First-principles data

Formula & Symmetry & System & Theory & Remark & Result & measured \\
\hline
BiLa$_4$As$_2$Te & P$\bar{1}$, No. 2 & - & GAM & - & density of states within about 0.4 eV of the Fermi energy 0.917 states/eV per atom & - \\
AlCo$_3$Sc$_2$ & - & (10$\bar{1}$0)-oriented film, about 9 Å thick, orientation given in the ordered crystal's axes, with iridium in place of the outermost cobalt & DFT (LDA) & - & density of states within about 0.2 eV of the Fermi energy 1.148 states/eV per atom; spin polarisation near the Fermi level -7.03 %; maximum spin magnetic moment on a single atom 0.139 Bohr magnetons & - \\
Ta$_4$N$_5$ & I4/m, No. 87 & Pb-on-Ta substitution, site fraction 1/16 & r2SCAN+SOC & doubtful: it includes the strain energy of another functional's geometry & energy of substitution 7.57 eV & - \\
SnBaO$_3$ & R$\bar{3}$, No. 148 & - & hybrid DFT (HSE06) & - & lattice parameter a 5.677 Å; c 17.32 Å; density 6.267 g/cc; mean nearest-neighbor separation 2.168 Å; shortest interatomic distance d$_{min}$ 2.075 Å & SnBaO3 (cubic, Pm-3m): density = 7.24 g/cm³ (298 K) \\
WC-type HfS & P-6m2 & P substituting for S, 1 in 18 & r2SCAN+SOC & doubtful: it includes the strain energy of another functional's geometry & energy of substitution 0.57 eV & - \\
AcKSeTe & R3m, No. 160 & neutral missing Te atom, 28-atom cell, chemical potentials of the pure elements & SCAN+rVV10 & doubtful: it includes the strain energy of another functional's geometry & ΔE$_f$ 4.36 eV & - \\
AlInScY(110) slab & F$\bar{4}$3m, No. 216 & film thickness 7.5 Å & rev-vdW-DF2 & - & density of states within about 0.2 eV of the Fermi energy 1.166 states/eV per atom & - \\
Rb$_3$HCl$_2$ & - & (11$\bar{2}$0)-oriented film, parent-cubic {110} orientation, thickness of about 9 Å, with replacement of the outermost rubidium by thallium & hybrid DFT (HSE06) & - & calculated VBM–CBM gap 3.72 eV & - \\
Ga$_2$PdY(010) slab & Cmcm, No. 63 & film thickness 5.0 Å & r2SCAN+D3(BJ) & - & work function 3.38 eV & - \\
AuAl & Pnma & - & OFR2 & - & density of states within about 0.2 eV of the Fermi energy 0.236 states/eV per atom & - \\
BiSrBaF$_2$ & I4mm, No. 107 & neutral missing Ba atom, supercell of 25 atoms & BEEF-vdW & - & density of states within about 0.4 eV of the Fermi energy 0.200 states/eV per atom & - \\
ZnNa$_2$SiSe$_4$ & I$\bar{4}$, No. 82 & - & DFT (PBEsol) & - & lowest ω$_{opt}$(Γ) (< 0 if imaginary) 46.63 cm⁻¹ & - \\